## InAlRhIrFe2Hf2 [I2_12_12_1, no. 24]
PBEsol results
energy of formation: -0.6 eV/atom

## YScCu2Ga2 intermetallic [P-3m1, no. 164]
optB88-vdW results
density of states within about 0.2 eV of the Fermi level: 0.485 states/eV per atom

## Ni4Au3 intermetallic [I4/mmm, no. 139]
PET-OMat-S (machine-learned potential) results
elastic constant C44: 63.16 GPa
Poisson's ratio (Hill average): 0.405
longitudinal speed of sound in a polycrystal: 3.815 km/s
transverse speed of sound in a polycrystal: 1.522 km/s
elastic Debye temperature: 213.9 K

## SrZrPd2 intermetallic [P4/mmm, no. 123], (110) surface plane, film 7.2 angstroms in thickness
mBEEF results
remark: doubtful: it includes the strain energy of another functional's geometry
surface energy: 0.8 J/m2

## D019 trinickel aluminide, neutral antisite Al on the Ni sublattice (AlNi), Ni-rich limit, 24-atom supercell
PBEsol results
defect formation energy: 0.8 eV

## lanthanum aluminum lead germanide (La2Al2PbGe3) [P3m1, no. 156]
LDA results
energy of formation: -0.5 eV/atom

## rubidium sodium cadmium oxide (RbNaCdO2), thin (001)-oriented layer, ≈7-Å-thick layer, indices in the ordered crystal's lattice basis
LDA results
computed smallest direct gap: 1.208 eV

## Zr3GaSe [Cmcm]
HSE06 results
volume: 21 Å³/atom

## MgY3O [C2/m], B substituting for O, 1 in 7
PBEsol results
density of states within about 0.4 eV of the Fermi level: 0.844 states/eV per atom

## hafnium titanium carbide (HfTi2C) [Cmmm, no. 65], (100) surface plane, film 4.6 angstroms in thickness
BLYP results
density of states within about 0.2 eV of the Fermi level: 1.243 states/eV per atom

## magnesium zinc silicide (Mg2ZnSi), thin (010)-oriented layer, slab thickness of about 8 Å, indexed in the ordered cell, Mg atoms nearest the surface replaced with Ca
PBEsol results
work function: 3.1 eV

## Zr2HfCN2 [I4/mmm, no. 139]
LDA results
remark: doubtful: it includes the strain energy of another functional's geometry
energy of formation: -1.8 eV/atom

## Ca2Cu3Ga intermetallic [P6_3/mmc, no. 194]
r2SCAN results
lattice constant a: 5.355 Å
lattice constant c: 8.540 Å
density: 5.332 g/cm³
mean distance to the nearest neighbour: 2.773 Å
shortest distance between two atoms: 2.631 Å

## zircon-type holmium orthovanadate(110) surface, film 10.0 angstroms in thickness
PBEsol results
electron affinity: 6.1 eV

## Sn4GeS4Se6 [Cm], sheet, 2 layers
HSE06+D3(BJ) results
computed smallest direct gap: 1.266 eV
hole mass (harmonic mean over directions): 0.357 m_e

## LaIrAl intermetallic [Pnma, no. 62]
r2SCAN results
volume: 21 Å³/atom

## CaPd2Sn intermetallic [Pna2_1, no. 33]
BEEF-vdW results
computed band gap: 0.0 eV

## Au3In4Sn2 intermetallic [I-4m2, no. 119]
vdW-DF results
remark: doubtful: it includes the strain energy of another functional's geometry
energy of formation: 0.0 eV/atom

## Ti2PtAl3 intermetallic [P6_3/mmc, no. 194], (10-10) surface plane, film 13.4 angstroms in thickness
r2SCAN results
net moment: 0.4 μB/atom

## BiLa2SbTe2 [P-4m2, no. 115], W-on-Bi substitution (WBi), on 1 of 4 sublattice sites
SevenNet-0 (machine-learned potential) results
substitution energy: 3.2 eV

## Cu3In2 intermetallic [P-3m1, no. 164], neutral vacant In site (VIn), Cu-rich limit, 45-atom supercell
r2SCAN results
remark: doubtful
defect formation energy: 1.2 eV

## titanium zinc carbide (Ti3ZnC2) [P6_3/mmc, no. 194], Mg-on-Ti substitution (MgTi) (3-fold site), on 1 of 24 sublattice sites
r2SCAN results
density of states within about 0.4 eV of the Fermi level: 0.433 states/eV per atom

## Nb5Cr intermetallic [Cmmm, no. 65], (010) surface plane, film 13.4 angstroms in thickness
PET-OMAD-S (machine-learned potential) results
surface energy: 2.1 J/m2

## Co2NiGa3 [P4/mmm], Ir substituting for Co, 1 in 8
HSE06 results
density of states within about 0.4 eV of the Fermi level: 0.230 states/eV per atom